First-principles data

Calculations on the removal of one surface atom as ZrCl(g) on ZrN(100), initially unterminated, after 2.4 N/nm² were exchanged for 3 Cl each (periodic surface cell, 0.84 nm² in area) with r2SCAN+rVV10 (remark: not checked against measurements; an upper bound) yield an energy cost of removal at the easiest site found, with any ligands abstracted from the surface of 7.90 eV.